{"formula": "α-cristobalite SiO₂(101) with 4.9 Q³ silanols/nm²", "case": "surface O atom (bonded to H and Si, and to B of the adsorbate; donating an H bond to O; level with the adsorbate-free surface's top heavy atom) beside intact adsorbed BH3, surface concentration Γ = 0.61 nm⁻²", "xc": "PBEsol ΔSCF on r²SCAN+rVV10 geometries", "remark": "its lab check passed, but had no case like this", "core-level O 1s binding energy (from the vacuum level of the adsorbate-free surface, calibrated to one measured line) [eV]": 539.83, "core-level O 1s binding-energy shift (relative to the substrate's own line) [eV]": 1.89}
{"formula": "clean m-ZrO₂(1̄11)", "case": "surface O atom (bonded to 2 Zr, and to Si of the adsorbate; 0.1 Å above the adsorbate-free surface's top heavy atom) beside reacted SiMe3Cl (split into C3H9Si (on O) and Cl (on Zr)), surface concentration Γ = 0.75 nm⁻²", "xc": "PBEsol ΔSCF on r²SCAN+rVV10 geometries", "remark": "its lab check passed, but had no case like this; other products may be lower", "core-level O 1s binding energy (from the vacuum level of the adsorbate-free surface, calibrated to one measured line) [eV]": 536.03, "core-level O 1s binding-energy shift (relative to the substrate's own line) [eV]": 0.69}
{"formula": "amorphous Al₂O₃ surface at a coverage of 7.2 OH per nm²", "case": "surface O atom (bonded to H and Al, and to In of the adsorbate; 0.1 Å below the adsorbate-free surface's top heavy atom) beside reacted InMe3 (split into C2H6In (on O) and CH3 (on Al)), surface concentration Γ = 0.90 nm⁻²", "xc": "r²SCAN ΔSCF on r²SCAN+rVV10 geometries", "remark": "its lab check passed, but had no case like this; one small patch, and a learned potential made the glass; the surface is metastable, as it has a lower form; other products may be lower", "core-level O 1s binding energy (from the vacuum level of the adsorbate-free surface, calibrated to one measured line) [eV]": 537.44, "core-level O 1s binding-energy shift (relative to the substrate's own line) [eV]": 1.41, "initial-state part of the O 1s shift (relative to the substrate's own line) [eV]": 0.69, "final-state (screening) part of the O 1s shift (relative to the substrate's own line) [eV]": 0.72}
{"formula": "bare Si(100), with buckled dimers (p(2×2))", "case": "O atom (bonded to C; one of 2 alike) of intact adsorbed CoCp(CO)2, coverage 0.85 per nm²", "xc": "PBEsol ΔSCF on r²SCAN+rVV10 geometries", "remark": "its lab check passed, but had no case like this; partly dissociated, with a bond stretched by over 18%; less sure, as electrons probably drifted into a level that the hole pulls down", "core-level O 1s binding energy (from the vacuum level of the adsorbate-free surface, calibrated to one measured line) [eV]": 538.45}
{"formula": "amorphous HfO2 with 6.7 OH per nm²", "case": "O atom (bonded to C, and to Hf of the surface; accepting an H bond from O) of intact adsorbed hexafluoroacetylacetone (enol), coverage 0.84 per nm²", "xc": "HSE06 ΔSCF on r²SCAN+rVV10 geometries", "remark": "its lab check passed, but had no case like this; one small patch, and a learned potential made the glass; at best metastable, as a reacted form is lower; a bond of the surface opens", "core-level O 1s binding energy (from the vacuum level of the adsorbate-free surface, calibrated to one measured line) [eV]": 536.60, "core-level O 1s binding-energy shift (relative to the substrate's own line) [eV]": 2.25}
{"formula": "O(2×1)/Mo(110) with threefold-hollow adsorption at θ_O = 0.5", "case": "O atom (in CH3O; bonded to C, and to 3 Mo of the surface) of the adsorbed product of the step MeOH → OMe* + H* (MeOH dissociates at a bond to H), surface concentration Γ = 0.89 nm⁻²", "xc": "RPBE ΔSCF on r²SCAN+rVV10 geometries", "remark": "the product may have lower forms", "core-level O 1s binding energy (from the Fermi level, calibrated to one measured line) [eV]": 531.99}
{"formula": "clean amorphous InGaZnO₄ surface", "case": "surface O atom (bonded to Ga, Zn and In, and to Zr of the adsorbate; 1.7 Å below the adsorbate-free surface's top heavy atom) beside intact adsorbed Zr(NMe2)4, surface concentration Γ = 0.86 nm⁻²", "xc": "r²SCAN ΔSCF on r²SCAN+rVV10 geometries", "remark": "its lab check passed, but had no case like this; one small patch, and a learned potential made the glass; partly dissociated, with a bond stretched by over 18%", "core-level O 1s binding energy (from the vacuum level of the adsorbate-free surface, calibrated to one measured line) [eV]": 535.93, "core-level O 1s binding-energy shift (relative to the substrate's own line) [eV]": -0.10, "initial-state part of the O 1s shift (relative to the substrate's own line) [eV]": 0.05, "final-state (screening) part of the O 1s shift (relative to the substrate's own line) [eV]": -0.15}